First-principles data

* Cs3Ca2NpSe6 in C2/m, #12: r²SCAN+rVV10 hole effective mass along a 2.1 m_0, hole effective mass along [010] 40 m_0
* (HNO3)(XeF2) in Pnma, #62: r²SCAN+rVV10 average volume per atom 13.9 A^3/atom
* Rb2Te3 in Pnma, #62: r²SCAN+rVV10 electron effective mass m* 0.35 m_0
* BaCr2As2 in I4/mmm, #139: DFT-r2SCAN mean atoms-in-molecules (AIM) charge on Ba 1.34 e, mean atoms-in-molecules (AIM) charge on Cr 0.75 e, mean atoms-in-molecules (AIM) charge on As -1.42 e
* HfZrAs2Se2 in Imm2, #44: DFT-r2SCAN lightness (L*) 72, CIELAB a* 0.00, CIELAB yellow-blue coordinate b* 2, C*_ab 2
* Fr2YbI4 in I4/mmm: r²SCAN shifted to the HSE06 gap with spin–orbit coupling RI at 589 nm (polarization ⊥ c) 1.87, refractive index for 589 nm light polarised parallel to the c-axis 1.81
* LiMg(SO4)F in P-1, #2: DFT-r2SCAN energy separation ΔE to the next valence band 0.05 eV
* V4C3As in P63/mmc: DFT-r2SCAN (remark: metallic, and in good metals electrons carry most of the heat) Pugh's ductility index (B/G) 1.59, longitudinal wave speed c_L 8.62 km s⁻¹, shear sound velocity 5.04 km s⁻¹, average sound velocity 5.59 km s⁻¹, T_Debye 765 K, minimum phonon thermal conductivity 2.2 W/(m K)
* CaAgIn4 in Cmcm, #63: DFT-r2SCAN calculated band gap 0.00 eV
* VRuIr in Cmcm, #63: DFT-r2SCAN total DOS at the Fermi energy calculated with SOC 0.97 per eV per atom, E_coh (SOC) 6.03 eV per atom
* VRh4Zn3 in R-3m, #166: DFT-r2SCAN electronic density of states at the Fermi level N(E_F) 0.40 per eV per atom
* C15 TaCo2 in Fd-3m, #227: DFT-r2SCAN (remark: metallic, and in good metals electrons carry most of the heat) Pugh's ductility index (B/G) 2.26, longitudinal wave speed c_L 5.31 km s⁻¹, shear sound velocity 2.80 km s⁻¹, average sound velocity 3.13 km s⁻¹, T_Debye 398 K, minimum phonon thermal conductivity 1.1 W/(m K)
* La4Ag3Au2 in P-3m1: DFT-r2SCAN formation energy -0.49 eV per atom
* Ca2Ru2Ga in Immm: DFT-r2SCAN lightness (L*) 78, CIELAB a* -2, CIELAB yellow-blue coordinate b* 4, C*_ab 4
* Cs3LaNp2Se6 in C2/m: r²SCAN+rVV10 calculated band gap 0.77 eV
* V2GaN in P63/mmc: DFT-r2SCAN per-atom electron population of the occupied V(3d) states 3.7, band center ε_3d − E_F of occupied V states -2.58 eV, per-atom electron population of the occupied Ga(4s) states 1.1, band center ε_4s − E_F of occupied Ga states -6.85 eV, per-atom electron population of the occupied Ga(4p) states 2.3, band center ε_4p − E_F of occupied Ga states -3.74 eV